Simulation summary

Compound & Symmetry & System & Theory & Remark & Result \\
\hline
PbGe$_2$Si$_2$ & R3m, rhombohedral & using the SnGe$_2$Si$_2$ cell parameters & optB86b-vdW & - & calculated band gap 0.0 eV \\
NaLi$_2$VO$_4$ & I$\bar{4}$2m, tetragonal & - & PBEsol & doubtful: two programs disagree under PBEsol & birefringence (extraordinary less ordinary index) 0.036 \\
TiNbMoCu & F$\bar{4}$3m, cubic & - & TM & - & density of states within about 0.2 eV of the Fermi level 1.000 states/eV per atom; mean Fermi velocity 3.345 10⁵ m/s \\
Fe$_6$In$_5$Pb & Immm, orthorhombic & - & SOGGA11 & - & formation energy 0.0 eV per atom \\